First-principles data

| formula | system | functional | remark | classical turning point at 1000 eV [Å] | classical turning point at 3000 eV [Å] |
|---|---|---|---|---|---|
| scandium–copper neutral-atom pair in isolation | lowest-lying state found, central collision (b = 0), energy in the centre-of-mass frame | scalar-relativistic PBE0 | not checked against measurements | 0.514 | 0.3487 |